Simulation summary

We ran PBEsol on InSb (space group I-4m2) (on the lattice of GaSb) and found that its DOS within ~0.2 eV of E<sub>F</sub> is 0.343 states/eV per atom and its average band velocity magnitude at E<sub>F</sub> is 13.10 10⁵ m/s.
We ran PBEsol on an atomically thin sheet of bismuth trichloride (keeping the YCl<sub>3</sub> lattice) and found that its calculated VBM–CBM gap is 3.43 eV.
We ran PET-MAD-S 1.6 (machine-learned potential) on ScNbSi2 (space group Pmn21) (-1.2% biaxial strain in the (010) plane) and found that its strain energy is 4.097 meV/atom and its average of the two in-plane principal stresses (tension taken as positive) is -3.342 GPa.
We ran PBEsol on Co1 Pt1 W6 (space group P4/mmm) and found that its calculated VBM–CBM gap is 0.00 eV.